AlAsB2P2 [No. 5] / PET-MAD-S 1.6 (machine-learned potential) / ΘD (elastic): 687.7 K
Al2BaZn [No. 166] / DFT (PBEsol) / ΘD (elastic): 285.4 K
ordered CaAuMg0.5Zn1.5Ga [No. 5] / PET-MAD-S 1.6 (machine-learned potential) / ΘD (elastic): 199.1 K
BaPdSr2 [No. 63] / DFT (PBEsol) / ΘD (elastic): 146.0 K
Ge5Si [P21] / PET-OMAD-S (machine-learned potential) / ΘD (elastic): 311.7 K
La3RuSn [No. 11] / DFT (PBEsol) / ΘD (elastic): 165.0 K
BiCd2O6Sb [No. 146] / DFT (LDA) / ΘD (elastic): 311.4 K
CaMg2S3 [No. 164] / N12 / ΘD (elastic): 516.9 K
CaGeO7SiZr [No. 1] / MACE-MPA-0 (machine-learned potential) / ΘD (elastic): 530.7 K
Cd6SeTe5 [No. 8] / PET-OMat-S (machine-learned potential) / ΘD (elastic): 158.2 K
GaGeMn4 [No. 63] / SevenNet-l3i5 (machine-learned potential) / ΘD (elastic): 256.5 K
Ir3O8Ru [No. 71] / MACE-MPA-0 (machine-learned potential) / ΘD (elastic): 433.1 K
AgAu5Cu [No. 44] / EAM (force field) / ΘD (elastic): 185.8 K
Al3Ga2Zn3 [No. 166] / HISS (remark: doubtful: it relaxed to a cell whose proportions differ from the given one's by over 8%) / ΘD (elastic): 375.3 K
TaRuCoGa [F-43m] / DFT (r2SCAN) / ΘD (elastic): 368.8 K
CaGe2Zn3 [No. 12] / DFT (PBEsol) / ΘD (elastic): 223.4 K